Computed values

gaseous V(SiMe3)Cl3⁻, triplet, anion of: trichloro(trimethylsilyl)vanadium; ωB97X-D3(BJ); distance between V and Si: 2.473 Å; central atom–ligand distance d(V–Cl): 2.252 Å; ∠Cl–V–Cl: 116 deg; bond angle ∠(Cl–V–Si): 102 deg